Calculated properties

Task: estimate the HSE06+SOC result for the interface of AlN with AlGaN (50% Al), coherently strained to (0001)-oriented AlN (remark: this method failed a lab check: barrier for holes).
Answer: valence band discontinuity ΔEv (positive if higher in the first layer) -0.447 eV

Q: What does r2SCAN+rVV10 with HSE06 band edges give for tetragonal Ca₂ZnN₂ (110) deposited on cubic Si (111)?
A: The valence band discontinuity ΔEv (positive if higher in the film) is -0.531 eV and the conduction band discontinuity ΔEc (positive if higher in the film) is -0.0482 eV.

Q: What does r2SCAN+rVV10 give for cubic BaZrO₃ (100)/chalcopyrite MgGeP₂ (001)?
A: The smallest cross-interface atomic separation is 1.73 Å.

Q: What does r2SCAN+rVV10 give for rhombohedral MgAl₂Se₄ (0001)/TiO₂ (110) [P4₂/mnm]?
A: The work of separation (WoS) is 0.260 J m-2, the smallest cross-interface atomic separation is 3.07 Å and the interfacial dipole shift is -0.363 eV.